Task: estimate the GGA-PBE result for the point defect V_{As}^0 (next to 4 P) in a sheet of As4P3Br3 (30 atoms/cell) (remark: doubtful).
Answer: WF 4.37 eV

Task: estimate the AM05 result for a (0 0 1)-oriented surface of orthorhombic Ag2CuAl2 in Immm (film thickness 13.6 Å).
Answer: WF 4.01 eV

Task: estimate the GGA-PBE result for the (111) surface of Nb3Sn in Pm-3m (4.8 Å film).
Answer: WF 4.24 eV

Task: estimate the GGA-PBEsol result for the (010) surface of PtPdGe2 in Pmn21 (11.6 Å film).
Answer: WF 4.68 eV

Task: estimate the GGA-PBEsol result for a (0 0 1)-oriented surface of B20 RuGe in P2_13 (film thickness 7.2 Å).
Answer: WF 4.71 eV

Task: estimate the r²SCAN result for a (0 0 1)-oriented surface of cubic ZrB12 in Fm-3m (film thickness 7.4 Å).
Answer: WF 5.43 eV

Task: estimate the HSE result for a (1 0 0)-oriented surface of tetragonal ZrSiS in P4/nmm (film thickness 16.0 Å).
Answer: WF 4.54 eV

Task: estimate the GGA-PBE result for a (0001)-oriented surface of chi-WCo3 (film thickness 8.2 Å).
Answer: WF 5.09 eV